DFT results

| Formula | Space group | Case | Method | Remark | Result |
|---|---|---|---|---|---|
| adsorbate-free Rh(111) | - | surface Rh atom (bonded to 9 Rh, and to C of the adsorbate; 0.1 Å above the adsorbate-free surface's top heavy atom; one of 3 alike) beside intact adsorbed CF, adsorption density 1.01 nm⁻² | r²SCAN+rVV10 | - | shortest bond length Rh-Rh 2.64 Å; longest bond length Rh-Rh 2.77 Å; bond length Rh-C (to the adsorbate) 1.96 Å |
| amorphous Si₃N₄ surface with 4.3 NH₂ nm⁻² and 4.3 NH nm⁻² | - | reaction N-H* + Ti(NMe2)4 → N-Ti(NMe2)3* + HNMe2 (Ti(NMe2)4 = tetrakis(dimethylamido)titanium), 1.16 nm² supercell | ωB97M-V//r²SCAN+rVV10 | not checked against measurements; its edge-sharing tetrahedra may be unusually reactive; one patch of a glass that a learned potential made; the slab has a lower form | reaction energy (from the separated reactants to the adsorbed products) -0.95 eV; reaction energy (from the separated reactants to the separated products) -0.77 eV; desorption energy of the gaseous product 0.18 eV |
| pair of neutral P and Rh atoms in vacuum | - | state: lowest found, energy reference: free atoms | scalar-relativistic Hartree-Fock | not checked against measurements | interaction energy (0.5 Å apart) 1251.0 eV; interaction energy (0.6 Å apart) 717.6 eV; interaction energy (0.7 Å apart) 436.9 eV; interaction energy (0.8 Å apart) 273.2 eV; interaction energy (0.9 Å apart) 168.5 eV; interaction energy (1 Å apart) 102.3 eV |
| HfO₂ (amorphous, 6.7 surface F per nm²) | - | surface Hf atom (bonded to 5 F and O; 1.8 Å below the surface's top heavy atom) | PBEsol ΔSCF on r²SCAN+rVV10 geometries | its lab check passed, but had no case like this; one small patch, and a learned potential made the glass; the surface is metastable, as it has a lower form; its calibration, in a metal, may not carry over; less sure for a transition metal in a compound | core-level Hf 4f7/2 binding energy (from the vacuum level, calibrated to one measured line) 23.01 eV |
| P interstitial in a-TiN | - | starting positions at the largest voids, after relaxation, mean over sites | r2SCAN | this method missed its lab check; a learned potential made the glass; some hops don't start from their lowest state; single hops understate the barrier to diffusion | barrier of the easiest single hop 1.84 eV; solution energy at the easiest hop's saddle (against bulk P) 1.30 eV |
| pristine TiN (100) facet | - | O atom (bonded to C, and to Ti of the surface) of intact adsorbed tBuCOOH, adsorption density 0.86 nm⁻² | r²SCAN ΔSCF on r²SCAN+rVV10 geometries | not checked against measurements; at best metastable, as a reacted form is lower; the hole is probably overscreened in this small cell | core-level O 1s binding-energy shift (relative to O bonded to C in gaseous tBuCOOH, after adding the adsorbate-free surface's work function) -3.80 eV; final-state (screening) part of the O 1s shift (relative to O bonded to C in gaseous tBuCOOH, after adding the adsorbate-free surface's work function) -2.84 eV |
| A15 Mo3Pt | Pm-3n | r2SCAN structure | r²SCAN+SOC + Boltzmann transport with a constant mean free path | the same calculation in r2SCAN missed its lab check; the lattice has imaginary phonons at 295 K in one or more functionals | ordinary weak-field Hall coefficient at 295 K (negative if electron-like) -0.308 ×10⁻¹⁰ m³/C |
| gas-phase reaction In(dmamp)3 → In(dmamp)2 + dmamp | - | dmamp: 1-dimethylamino-2-methyl-2-propoxo | PBE0-D3(BJ) | not checked against measurements | bond dissociation enthalpy at 298 K 324.1 kJ/mol; reaction entropy at 298 K and 1 bar 249 J/(mol K) |
| low-density non-crystalline InGaZnO₄ (mass density 4.75 g/cm³) | - | In atom (neighbours O at 2.03, 2.08, 2.10, 2.27 and 2.34 Å; nearest metal Zn at 2.93 Å; 2.61 Å from the defect) at interstitial H (charge +1; as a hydroxyl; nearest metals In at 2.6 Å, In at 2.6 Å, In at 3.0 Å, Ga at 3.0 Å and Zn at 3.3 Å) | LAK ΔSCF on r²SCAN geometries | not checked against measurements; a learned potential made the glass; without the cell's charged background, about 0.2 eV higher per unit of positive charge | core-level In 3d binding-energy shift (relative to its element's mean in the defect-free film) 0.08 eV |
| N₂* → 2 N* on the Si-terminated (101̄2) surface of TaSi₂ | - | - | RPBE//rev-vdW-DF2 | not checked against measurements; the surface itself rearranges | reaction energy (each species adsorbed separately) -1.78 eV |
| cristobalite-like germanium diselenide | I4̄2d | As_Se | DD-RSH-CAM | - | distance from the As atom to its nearest neighbour, Ge (charge +1) 2.49 Å; displacement of the As atom from the lattice site (charge +1) 0.72 Å; distance from the As atom to its nearest neighbour, Ge (charge 0) 2.43 Å; displacement of the As atom from the lattice site (charge 0) 0.24 Å; distance from the As atom to its nearest neighbour, Ge (charge -1) 2.34 Å; displacement of the As atom from the lattice site (charge -1) 0.20 Å |
| dissociation of adsorbed CH₂NH into adsorbed CH₂N and H on Ni(111) | - | - | rev-vdW-DF2 | not checked against measurements | reaction energy (each species adsorbed separately) -0.52 eV |
| CH₃CHO* + O* -> CH₃CO* + OH* on Mo (110) | - | - | r²SCAN+rVV10//rev-vdW-DF2 | not checked against measurements | reaction energy (each species adsorbed separately) 0.57 eV |
| amorphous SiO2 with 4.1 OH per nm² | - | reaction CH3O3S* + H* → MeSO3H at a full inhibitor layer of methanesulfonic acid (bound by MeSO3H + OH* → CH3SO3* + H2O; 3.4 per nm²), 1.45 nm² cell | r²SCAN+rVV10 | one patch of a glass that a learned potential made; the slab has a lower form | length of the new O-Si bond in the product 1.65 Å |
| single Re atom on freestanding pristine monolayer MoSe₂ in the 1H phase | - | initial adsorption site, periodic layer of 81 atoms per supercell | HSE06+rVV10 on r²SCAN+rVV10 geometries | - | highest filled level relative to the vacuum (on the atom's side) -5.13 eV; lowest empty level relative to the vacuum (on the atom's side) -3.96 eV |
| YZnSn intermetallic | P6₃/mmc | - | r2SCAN | - | lattice constant a 4.455 Å; lattice constant c 16.159 Å |